First-principles data

[PBEsol (partly with r2SCAN force constants) + T-matrix and Boltzmann transport] bixbyite In2O3 [Ia-3], Be on In's site, C2-symmetric In site, charge -1, Be relaxed off the site, no free-carrier scattering, 1e20 defects/cm³ (remark: the same calculation in r2SCAN missed its lab check on dopants that give free carriers): lattice thermal conductivity at 300 K with defect scattering from the mass difference only = 12.2 W/(m K)
[HSE06] self-trapped holes (a peroxide at charge +2) in amorphous InGaZnO4 (cooled at 270 K/ps), on atoms within a few Å of an O site at the top of the valence band, originally bonded to Zn at 1.84 Å, Ga at 1.89 Å, Zn at 1.92 Å (remark: a learned potential made the glass; not checked against measurements, and a related check on crystals missed; a single hole may be bound too weakly; one site in one model): U_eff = -0.09 eV
[rev-vdW-DF2] the reaction RuSi(s) + SiH2I2(g) → 1/2 Ru2Si3(s) + 1/2 SiI4(g) + H2(g) (remark: not checked against measurements): electronic energy of reaction = -0.41 eV, thermodynamic driving force as ΔG of reaction at 200 °C, each gas at 1 bar = -0.57 eV, thermodynamic driving force as ΔG of reaction at 300 °C, each gas at 1 bar = -0.60 eV, thermodynamic driving force as ΔG of reaction at 400 °C, each gas at 1 bar = -0.63 eV
[ωB97X-D3(BJ)] gaseous [AlH3]2, name: aluminium trihydride dimer: energy of zero-point vibrations = 1.209 eV, lowest harmonic frequency = 203 cm⁻¹, harmonic wavenumber of the highest-frequency mode = 1996 cm⁻¹
[ωB97M-V//r2SCAN+rVV10] methylated amorphous SiO2 (a model of SiOCH), with 2.8 Si-CH3 and 1.4 OH per nm², reaction O-H* + SiH3Me → O-SiH2Me* + H2 (SiH3Me = methylsilane), 1.45 nm² cell (remark: r2SCAN+rVV10 missed its lab check on barriers; one patch of a glass that a learned potential made; the slab may have a lower form): energy barrier with respect to the adsorbed state = 1.74 eV, apparent barrier (transition state vs. separated reactants) = 1.30 eV
[rev-vdW-DF2 + harmonic transition-state theory] H ingress at the Si-terminated (111) face of NiSi2, 2.0 H atoms/nm², from its most stable site up to 2.58 Å deep to that 2.58 to 5.16 Å deep, no tunneling (remark: not checked against measurements): log10 of the rate coefficient in 1/s at 200 °C = 7.1, log10 of the rate coefficient in 1/s at 300 °C = 8.2, log10 of the rate coefficient in 1/s at 400 °C = 9.0
[r2SCAN + Landauer transport] interstitial C at the Σ7 (321)[-111] symmetric tilt grain boundary in CsCl-type NiAl, 1.09 solute atoms per nm² (remark: this method missed its lab check on pure metals' clean boundaries; may not be converged): excess specific resistance relative to the clean boundary = 0.147 fΩ m², AR = 0.886 fΩ m², mean probability of electron backscattering at the interface = 48.1 %, Landauer conductance divided by cross-sectional area = 0.5421 ×10¹⁵ S/m²
[RPBE] single Cu adatom at a close-packed step on Cu(100) with 50% W in the edge row, at every other site (remark: the added element's arrangement is assumed): adatom energy at the step bottom relative to the terrace = -0.461 eV